Simulation summary

formula  space group  case  theory  average DOS within approximately ±0.2 eV of the Fermi level [states/eV per atom]
hexagonal zirconium sulfide ZrS  P6$_{3}$/mmc  (10-10)-oriented surface, slab thickness = 11.6 Å  WC  0.531
monoclinic NbS$_{4}$Sb  P2/m  2D form, 1-layer-thick film  DFT-PBE  0.184